Simulation summary

triclinic Gd4Hf3O12 (P-1), (01-2)-oriented surface, 2 O termination above O, from the bulk band edges | DFT-r2SCAN | ionization potential: 6.46 eV